formula & symmetry & functional & volume [Å³ per atom] \\
\hline
CdMgSSe & P4/mmm, No. 123 & MS-B86bl & 21 \\
Ga$_5$P$_4$As & I$\bar{4}$, No. 82 & PET-OMat-S (machine-learned potential) & 21 \\